Calculated properties

Task: estimate the PBEsol on r2SCAN+rVV10 geometries result for a free-standing (0001) film of 6 cation layers cut from hexagonal (P-3m1) La2O3 (indexed on a 3.9 × 3.9 × 6.1 Å cell, 2×2 cell, bare, doped with 1 Al for La per 53 Å² cell, dopants in the outermost cation layer) (remark: the same calculation in r2SCAN+rVV10 missed its lab check; includes a lasting rearrangement of the host).
Answer: E_seg (referenced to the film center, negative if favorable) -0.530 eV per Al

Q: What does r2SCAN on r2SCAN+rVV10 geometries give for a free-standing (111) film of 6 cation layers cut from polar orthorhombic (Pca21) ZrO2 (polar axis c, with 1 × (OH⁻ added on the positive face and H⁺ added on the negative face), doped with 2 Al for Zr and 1 O vacancy per 46 Å² cell, dopants in the outermost cation layer at the polarization's positive face) (remark: the same calculation in r2SCAN+rVV10 missed its lab check; includes a lasting rearrangement of the host)?
A: The E_seg (referenced to the film center, negative if favorable) is -0.746 eV per Al.

Q: What does PBEsol on r2SCAN+rVV10 geometries give for a free-standing (101) film of 6 cation layers cut from anatase (I41/amd) TiO2 (2×1 cell, bare, doped with 1 Al for Ti and 1 interstitial H per 39 Å² cell, dopants in the second cation layer) (remark: the same calculation in r2SCAN+rVV10 missed its lab check)?
A: The E_seg (referenced to the film center, negative if favorable) is -0.100 eV per Al.

Q: What does LDA on r2SCAN+rVV10 geometries give for a free-standing (100) film of 6 cation layers cut from β (C2/m) Ga2O3 (indexed on a 12.2 × 3.0 × 5.8 Å cell, 2×1 cell, bare, doped with 1 Al for Ga per 35 Å² cell, dopants in the outermost cation layer) (remark: the same calculation in r2SCAN+rVV10 missed its lab check)?
A: The E_seg (referenced to the film center, negative if favorable) is 0.284 eV per Al.

Task: estimate the LDA on r2SCAN+rVV10 geometries result for an unsupported 6-cation-layer (111) slab cleaved from ferroelectric o-HfO2 (Pca21) (polar axis c, with 1 × (OH⁻ added on the positive face and H⁺ added on the negative face), doped with 1 Al for Hf and 1 interstitial H per 45 Å² cell, dopants in the outermost cation layer at the polarization's negative face) (remark: the same calculation in r2SCAN+rVV10 missed its lab check; includes a lasting rearrangement of the host).
Answer: E_seg (referenced to the film center, negative if favorable) -1.407 eV per Al